With PET-OMAD-S (machine-learned potential), we obtain for Al₄CdSbAs₂PSe in Pm a bulk modulus B_0 of 62 GPa.
With MACE-MPA-0 (machine-learned potential), we obtain for InRuO₄ in P2/c (remark: not the ground state) a bulk modulus B_0 of 134 GPa.
With PET-OMat-S (machine-learned potential), we obtain for Ru₅VTa₂ in Pbam a bulk modulus B_0 of 255 GPa.
Calculations on Sn₂AlNb₅ in I4/mcm with PET-OMat-S (machine-learned potential) yield a bulk modulus B_0 of 149 GPa.
Calculations on RhSc₆As₂ in P6̄2m with DFT-PBEsol yield a bulk modulus B_0 of 91 GPa.
With DFT-PBEsol, we obtain for PbCa₃Ge₂O₈ in C2 a bulk modulus B_0 of 92 GPa.
Calculations on ZnBeTe₂ in Pna2₁ with MACE-MPA-0+D3(BJ) (machine-learned potential) yield a bulk modulus B_0 of 56 GPa.
With DFT (r2SCAN), we obtain for Ga₃Zn₃V in R3̄m a bulk modulus B_0 of 105 GPa.
Calculations on Nb₅Ta₃Sc in Imm2 with PET-OMAD-S (machine-learned potential) yield a bulk modulus B_0 of 131 GPa.
With DFT-PBEsol, we obtain for NiScMg in P6̄2m a bulk modulus B_0 of 83 GPa.
Calculations on Hf2PtS4Se2 in P3m1 with PET-OMat-S+D3(BJ) (machine-learned potential) yield a bulk modulus B_0 of 43 GPa.
Calculations on RuMgO₄ in P2/c with MACE-MPA-0 (machine-learned potential) yield a bulk modulus B_0 of 114 GPa.
With DFT-PBEsol, we obtain for Tl₂PdCl₆ in Fm3̄m a bulk modulus B_0 of 20 GPa.
Calculations on PbZnPt₃Sb in Amm2 with DFT-PBEsol yield a bulk modulus B_0 of 126 GPa.
With PET-OMAD-S (machine-learned potential), we obtain for CdZn2HgSe3Te in Cm a bulk modulus B_0 of 53 GPa.
With DFT-PBEsol, we obtain for Y5TeSe5 in C2/m a bulk modulus B_0 of 65 GPa.